Computed values

Task: estimate the DFT (PBE) result for ZnCdTe2 (space group R3m, rhombohedral) (-3.6% biaxial strain in the (0001) plane, other dimensions held).
Answer: mh* (harmonic average over directions) 0.177 m0, energy difference ΔE with respect to the unstrained lattice 26.98 meV/atom and mean in-plane normal stress in the tension-positive convention -3.784 GPa

Q: What does DFT (PBEsol) give for SnPbSc2O6 (space group Pmm2, orthorhombic)?
A: The mh* (harmonic average over directions) is 0.717 m0.

Task: estimate the DFT (PBEsol) result for OICl (space group R-3, rhombohedral).
Answer: mh* (harmonic average over directions) 1.154 m0

Task: estimate the r2SCAN meta-GGA result for CuRbH2O2 (space group C2, monoclinic) (on the lattice of KCuH2O2) (remark: doubtful).
Answer: mh* (harmonic average over directions) 4.109 m0

Q: What does DFT (PBEsol) give for Al3GaSc4N8 (space group Pm, monoclinic) (-2% uniaxial strain along [100])?
A: The mh* (harmonic average over directions) is 0.293 m0, the energy difference ΔE with respect to the unstrained lattice is 5.430 meV/atom and the stress along the uniaxial loading direction (positive for tension) is -8.675 GPa.

Task: estimate the r2SCAN meta-GGA result for Al2ScInN4 (space group P3m1, trigonal).
Answer: mh* (harmonic average over directions) 0.851 m0

Q: What does DFT-LDA give for Na5F3Cl2 (space group R-3m, rhombohedral) (at 3 GPa)?
A: The mh* (harmonic average over directions) is 1.103 m0.

Task: estimate the PBEsol+D3(BJ) result for Ag2AlGaSe4 (space group I-4).
Answer: mh* (harmonic average over directions) 0.232 m0, Hill shear modulus 12.47 GPa, Hill-averaged Young's modulus 35.21 GPa, second-order elastic constant C11 85.31 GPa and second-order elastic constant C12 61.59 GPa

Q: What does DFT (PBEsol) give for Ba2Zr2Ti3O12 (space group R-3) (remark: doubtful)?
A: The mh* (harmonic average over directions) is 2.337 m0.

Task: estimate the DFT-LDA result for AlGaPAs (space group P3m1, trigonal) (+0.5% biaxial strain in the (0001) plane).
Answer: mh* (harmonic average over directions) 0.205 m0, energy difference ΔE with respect to the unstrained lattice 0.590 meV/atom and mean in-plane normal stress in the tension-positive convention 0.927 GPa

Task: estimate the AM05 result for Ta2Bi2SrO9 (space group I4/mmm, tetragonal) (at 6 GPa).
Answer: mh* (harmonic average over directions) 1.447 m0

Q: What does DFT (PBEsol) give for KNbO3 (space group P4mm) (-0.75% uniaxial strain along [110]) (remark: doubtful)?
A: The mh* (harmonic average over directions) is 1.492 m0.